At the PET-MAD-S 1.6 (machine-learned potential) level, Ta3Y2S6 (space group R32, no. 155) shows an E_f of -1.54 eV per atom. According to MACE-MPA-0 (machine-learned potential), Pu2O2Se (space group P-3m1, no. 164) has an E_f of -2.85 eV per atom. According to r²SCAN, Nb2MnPt9 (space group P4/mmm) (remark: doubtful: it includes the strain energy of another functional's geometry) has an E_f of -0.65 eV per atom. According to r²SCAN, Cr2Ir (space group Fd-3m, no. 227) has an E_f of 0.05 eV per atom. At the AM05 level, CaLaFe4Ge4 (space group P4/mmm, no. 123) (remark: doubtful: it includes the strain energy of another functional's geometry) shows an E_f of -0.35 eV per atom. At the PBEsol level, Ti7Sn4 (space group R-3m) shows an E_f of -0.39 eV per atom. According to vdW-DF-cx, ZrTe (space group Fm-3m, no. 225) has an E_f of -0.53 eV per atom. According to optB88-vdW, Au2CuZrTe4 (space group I-42m) (remark: doubtful: it includes the strain energy of another functional's geometry) has an E_f of -0.16 eV per atom. At the PET-MAD-S 1.6 (machine-learned potential) level, In4Al3N2As5 (space group R3m, no. 160) shows an E_f of -0.27 eV per atom. According to r²SCAN, KInTe (space group Cmcm) has an E_f of -0.85 eV per atom. At the PBEsol+D3(BJ) level, NaAlSe2 (space group P-3m1, no. 164) shows an E_f of -1.10 eV per atom. According to rVV10, C18H22N2O4 (space group P-1) has an E_f of -0.32 eV per atom. At the r²SCAN level, V6CrRu (space group Cmmm, no. 65) shows an E_f of -0.17 eV per atom. According to PET-OMat-S (machine-learned potential), Os2As2TeSe (space group P-1, no. 2) has an E_f of -0.21 eV per atom. At the r²SCAN level, Ga3AlAsBi3 (space group Pmm2, no. 25) shows an E_f of -0.10 eV per atom. At the r²SCAN level, AgHgF3 (space group Pm-3m) shows an E_f of -1.17 eV per atom.